Simulation summary

| Compound | Symmetry | Functional | Remark | Formation energy [eV per atom] |
|---|---|---|---|---|
| ordered Sn0.25Ge0.75Se0.75Te0.125S0.125 | #44 | MS2 | doubtful: it includes the strain energy of another functional's geometry | -0.2 |